DFT results

## hcp cadmium, biaxially strained by -3% in the (0001) plane
DFT (PBEsol) results
computed band gap: 0.00 eV
measured: unstrained Cd (P63/mmc): band gap 0 eV (a metal, no gap)